With r2SCAN+rVV10, we obtain for the reaction Si-H* + SiH2(NMe2)2 → Si-SiH2(NMe2)* + HNMe2 (ligand exchange on a hydrogen-ended surface) on dimerized silicon (100)-(2×1) with one Si–H bond per dimer atom (simulation cell of area 1.18 nm²) (remark: not checked against measurements; the by-product is still bonded) a pre-desorption reaction energy E_rxn (vs. separated reactants) of 0.40 eV.
With RPBE//rev-vdW-DF2, we obtain for the reaction Mo(NH3)I3* → Mo(NH2)(HI)I2* on Mo/N-terminated β-Mo2N(001) (remark: this method puts whole depositions too far uphill; close to its periodic image, so may depend on the cell's size) a reaction energy at infinite separation of the adsorbed species of 1.03 eV.
With r2SCAN+rVV10, we obtain for the reaction O-In(NMe2)2* + H2O → O-In(NMe2)(OH)* + HNMe2 (co-reactant's ligand exchange; following O-H* + In(NMe2)3 → O-In(NMe2)2* + HNMe2; the grafted In is bonded to one O and two OH of the surface) on hydroxylated β-Ga2O3(010), with 5.8 terminal OH and 5.8 bridging OH per nm² (1.37 nm² cell) (remark: not checked against measurements; other bonds change too) a net reaction energy including product desorption, from separated reactants to separated products of 0.01 eV and an E_des of the gaseous product of 1.26 eV.
Calculations on the reaction Zn(C2H5)2* + WCl6* → Zn(C2H5)2Cl* + WCl5* on W(110) with rev-vdW-DF2 (remark: this method puts whole depositions too far uphill; a bond is so stretched that an adsorbate may be little more than its pieces) yield a reaction energy at infinite separation of the adsorbed species of -2.29 eV.
Calculations on the reaction Zn-O + HBr → Zn-Br + H-O of one molecule with one Zn-O bond in amorphous InGaZnO4 (at one 1.92 Å bond picked for a low transition state, with the attacked Zn bonded to 4 O, and the leaving O to 2 Ga and 1 Zn at angles of 122° and 123° to the bond) with r2SCAN on r2SCAN+rVV10 geometries (remark: the same calculation in r2SCAN+rVV10 missed its lab check on reaction energies; a learned potential made the glass; other bonds change too; the search is unsure in glasses with a metal; the molecule falls apart with no barrier; the attacked bond doesn't fully break; includes a lasting rearrangement of the glass) yield a product-state energy with the free molecule plus empty glass as the zero of energy (negative = more stable) of 0.07 eV.
With ωB97M-V//r2SCAN+rVV10, we obtain for the ligand transfer F* + AlCl(CH3)2 → Cl* + AlF(CH3)2, which hands Cl to a top Zr atom (originally bonded to 5 F and 3 O; already with 1 Cl in place of as many F) on F-terminated m-ZrO2(-111) (18.0 F nm⁻²) (cell area 1.33 nm²) (remark: not checked against measurements; the ligand ends on another atom; the starting surface has a lower form; the surface is metastable, as it has a lower form) a reaction energy from the most stable bound state found to the separated products of 1.99 eV.
With r2SCAN+rVV10, we obtain for the reaction Zn-O + NH3 → Zn-NH2 + H-O of one molecule with one Zn-O bond in ZnSnO3 in the amorphous state (avg. over 3 typical bond sites) (remark: this method missed its lab check on reaction energies; a learned potential made the glass; the search is unsure in glasses with a metal; at some sites it includes a lasting rearrangement of the glass; at some sites the energy may include a settling of the glass) a product-state energy with the free molecule plus empty glass as the zero of energy (negative = more stable) of 1.08 eV.
Calculations on the ligand transfer F* + GaCl3 → Cl* + GaFCl2, which hands Cl to a top In atom (originally bonded to 3 O and 3 F) on fluorinated bixbyite In2O3(111), with 3.4 F per nm² (1.78 nm² cell) with r2SCAN+rVV10 (remark: not checked against measurements) yield a reaction energy ΔE = E(separated products) − E(separated reactants) of -0.04 eV, an energy of the adsorbed product state with respect to the separated reactants of -2.39 eV and a desorption energy (E_des) of the gas-phase product of 2.35 eV.
With RPBE//rev-vdW-DF2, we obtain for the reaction Hf(MeCp)2* + H* → Hf(MeCp)* + MeCpH* on Si-terminated HfSi(210) (axes b < c < a) (MeCpH: 1-methylcyclopentadiene) (remark: this method puts whole depositions too far uphill) a reaction energy at infinite separation of the adsorbed species of 0.16 eV.
Calculations on the reaction AlH(CH3)2* → Al(CH3)2* + H* on Al/Rh-terminated RhAl(110) precovered with 7.9 CH3 per nm² (1.01 nm² cell) with optB88-vdW//rev-vdW-DF2 (remark: this method puts whole depositions too far uphill) yield a reaction energy at infinite separation of the adsorbed species of -0.07 eV.
With optB88-vdW//rev-vdW-DF2, we obtain for the cleavage of CH3 from Si(CH3)2(OC(CH3)(CHC(CH3)(O))) to form Si(CH3)(OC(CH3)(CHC(CH3)(O))) on Cu(111) (reactant and both products adsorbed) (remark: not checked against measurements) a reaction energy at infinite separation of the adsorbed species of 0.96 eV.
With r2SCAN+rVV10, we obtain for the reaction Si-O + HBr → Si-Br + H-O of one molecule with one Si-O bond in non-crystalline SiO2 of normal mass density from a bond-switching simulation (attack on Si bonded to 4 O, cleaving one typical 1.61 Å bond to O that bridges 2 Si at 146°) (remark: this method missed its lab check on reaction energies; the glass is a bond-switching model; the attacked bond doesn't fully break) a product-state energy with the free molecule plus empty glass as the zero of energy (negative = more stable) of 1.47 eV.
With RPBE//r2SCAN+rVV10, we obtain for the reaction F* + H* → HF(g) (recombinative desorption) at an adatom and the nearest rest atom (Ge-F and Ge-H) on otherwise clean adatom-reconstructed Ge(111)-2×2 surface (surface supercell of 1.66 nm²) (remark: not checked against measurements) a ΔE_rxn (separated products) of 0.74 eV, a ΔE_rxn (adsorbed products, before desorption) of 0.62 eV and an E_des of the gaseous product of 0.13 eV.
With PBE0-D3(BJ) on r2SCAN+rVV10 geometries, we obtain for the reaction P-O + H2S → P-SH + H-O of one molecule with one P-O bond in borophosphosilicate glass with three B and two P to 14 Si (modelled as Si28B6P4O75) (at one 1.59 Å bond picked as typical, with the attacked P bonded to 4 O, and the leaving O to 1 P and 1 Si at an angle of 129° to the bond) (remark: the same calculation in r2SCAN+rVV10 missed its lab check on reaction energies; the glass is a bond-switching model) a product-state energy with the free molecule plus empty glass as the zero of energy (negative = more stable) of 0.61 eV.
Calculations on the reaction CCO* → C2* + O* on Rh(100) with RPBE//rev-vdW-DF2 (remark: not checked against measurements) yield a reaction energy at infinite separation of the adsorbed species of 1.40 eV.
With RPBE//rev-vdW-DF2, we obtain for the reaction TaCp2N* → TaCp2* + N* on N-terminated ε-TaN(10-11) (remark: this method puts whole depositions too far uphill; an adsorbate's ring lies on the surface, and has nearly left its metal) a reaction energy at infinite separation of the adsorbed species of 0.19 eV.
With r2SCAN+rVV10, we obtain for the reaction O-H* + O-AlMe2* → (O)2AlMe* + CH4 (later ligand exchange; following O-H* + AlMe3 → O-AlMe2* + CH4; the grafted Al is bonded to one O and one OH of the surface) on (0001)-oriented α-Al2O3 with a hydroxylated surface, 15.3 bridge-bonded OH per nm² (surface supercell of 1.37 nm²) (remark: not checked against measurements) a reaction energy to infinitely separated products (best site among those sampled) of -1.61 eV.
Calculations on the reaction HCOOH* → HCOO* + H* on Ru(0001) precovered with 1.3 cod per nm² (1.59 nm² cell, cod: 1,5-cyclooctadiene) with RPBE//rev-vdW-DF2 (remark: not checked against measurements) yield a reaction energy at infinite separation of the adsorbed species of -1.01 eV.
With optB88-vdW//rev-vdW-DF2, we obtain for the surface dissociation step COOH* + * → CO2* + H* on Hf/N-terminated HfN(100) (remark: not checked against measurements) a reaction energy at infinite separation of the adsorbed species of -0.69 eV.
With HSE06-D3(BJ)//r2SCAN+rVV10, we obtain for the reaction H2(g) + CH3* → H* + CH4(g) (exchange with a surface group; the molecule's H atom bonds to the surface group's C atom, and the rest of the molecule stays on the surface) at a surface Ga atom on (110) surface of GaP, otherwise clean (H on an adjacent P atom, 1.25 nm² surface cell) (remark: not checked against measurements) a reaction energy after byproduct desorption, relative to the separated reactants of 0.02 eV, a pre-desorption reaction energy E_rxn (vs. separated reactants) of -0.24 eV and a desorption energy E_des of the gaseous product of 0.26 eV.
Calculations on the reaction CoCl2* + Si* → CoCl* + SiCl* on Si-terminated CoSi2(111) precovered with 16.1 Si per nm² (1.12 nm² cell) with r2SCAN+rVV10//rev-vdW-DF2 (remark: this method puts whole depositions too far uphill; it may split as it lands) yield a reaction energy at infinite separation of the adsorbed species of 0.00 eV.
Calculations on CH3CHC* → CH2CHC* + H* on θ-CuAl2(101) (Al/Cu-terminated) with rev-vdW-DF2 (remark: not checked against measurements) yield a reaction energy at infinite separation of the adsorbed species of 0.27 eV.
Calculations on the ligand transfer F* + BCl3 → Cl* + BFCl2, which hands Cl to a top Mg atom (originally bonded to 5 F) on MgF2(110) (1.58 nm² cell) with rev-vdW-DF2//r2SCAN+rVV10 (remark: not checked against measurements; the ligand ends on another atom) yield a reaction energy from the most stable bound state found to the separated products of 0.74 eV.
Calculations on the reaction O-TaCl4* + H2O → O-TaCl3(OH)* + HCl (co-reactant's ligand exchange; following O-H* + TaCl5 → O-TaCl4* + HCl; the grafted Ta is bonded to two O of the surface) on hydroxylated monoclinic-phase HfO2(-111) at 2.3 terminal plus 2.3 bridging OH per nm² (simulation cell of area 1.31 nm²) with HSE06-D3(BJ)//r2SCAN+rVV10 (remark: not checked against measurements; the reference surface relaxed to a lower form; the surface rearranged as it relaxed) yield a reaction energy after byproduct desorption, relative to the separated reactants of 0.19 eV and an overall reaction energy at the most favourable site found (isolated reactants → isolated products) of -0.22 eV.
Calculations on the surface dissociation step CH3CHCHC* + * → CH2CHCHC* + H* on Al/Ru-terminated RuAl(110) with rev-vdW-DF2 (remark: not checked against measurements) yield a reaction energy at infinite separation of the adsorbed species of -0.11 eV.
Calculations on the reaction H2* + Br* → HBr* + H* on Sc/Si-terminated ScSi(010) (axes c < a < b) with rev-vdW-DF2 (remark: not checked against measurements) yield a reaction energy at infinite separation of the adsorbed species of 2.04 eV.
Calculations on the reaction As-Se + NH3 → As-NH2 + H-Se of one molecule with one As-Se bond in amorphous As2Se3 (at one 2.42 Å bond picked as typical, with the attacked As bonded to 3 Se, and the leaving Se to 2 As at an angle of 100° to the bond) with r2SCAN+rVV10 (remark: this method missed its lab check on reaction energies; a learned potential made the glass) yield a product-state energy with the free molecule plus empty glass as the zero of energy (negative = more stable) of 1.25 eV.
Calculations on the etch step *GaF2 + HCl(g) → *GaF2-Cl + H (on 1 N), where Cl is shared with Ga and Ga (HCl splitting its H-Cl bond) on GaN(0001), with three F for every four top Ga atoms (1.05 nm² cell) with HSE06-D3(BJ)//r2SCAN+rVV10 (remark: not checked against measurements; other bonds change too; the polar slab has an unscreened field) yield an energy of the product relative to the separated reactants of -0.73 eV.
Calculations on the reaction HCOOH* → HCO* + OH* on Mo(110) precovered with 2.3 acac per nm² (1.75 nm² cell, acac: acetylacetonate) with rev-vdW-DF2 (remark: not checked against measurements; the layer rearranges into a higher form than its reference, and a lower one may exist; the layer rearranges into a lower form than its reference; the layer has a lower arrangement that the search missed) yield a reaction energy at infinite separation of the adsorbed species of -1.45 eV.
With RPBE//r2SCAN+rVV10, we obtain for the reaction SiH2Cl* → SiHCl* + H* (decomposition of an adsorbed fragment; the group's H moves to a surface Si atom that is three or more bonds from its site, and its Si atom bonds to a surface Si atom that is two bonds from its site) at the two atoms of one dimer (Si-SiH2Cl and Si-Cl) on otherwise adsorbate-free Si(001) 2×1 surface with one P atom in the subsurface directly under the adsorption site (surface supercell of 2.36 nm²) (remark: not checked against measurements; a bare dimer is flat rather than buckled in some state; its electronic state is in doubt; the reference surface relaxed to a lower form) an E_rxn of -0.04 eV.
Calculations on the reaction OH* → O* + H* (decomposition of an adsorbed fragment; the group's H moves to a surface N atom that is three or more bonds from its site, and its O atom bonds to a surface Al atom that is two bonds from its site) at two bonded surface atoms (Al-OH and N-H) on (10-10) surface of AlN, otherwise clean (simulation cell of area 1.23 nm²) with r2SCAN+rVV10 (remark: not checked against measurements) yield an energy change of the reaction of 0.16 eV.
With optB88-vdW//rev-vdW-DF2, we obtain for the reaction Zr(MeCp)* → Zr(cyclo[C(CH3)CHCCHCH])* + H* on Al-terminated D023-ZrAl3(110) (remark: this method puts whole depositions too far uphill) a reaction energy at infinite separation of the adsorbed species of 0.61 eV.